DFT-r2SCAN run on iron rhodium germanide (Fe2Rh5Ge) (Pbam, No. 55) finished: electric field gradient V_zz at Fe = -2.63 ×10²¹ V/m², η_Q(Fe) = 0.55, electric field gradient V_zz at Ge = 5.24 ×10²¹ V/m², η_Q(Ge) = 0.09, unsigned quadrupole coupling constant (QCC) of Ge = 24.8 MHz, highest NQR transition frequency for Ge = 4.13 MHz
DFT-r2SCAN run on FrPbF5 (Imma) finished: shortest Pb–F bond length = 2.03 Å, shortest Fr–F bond length = 3.08 Å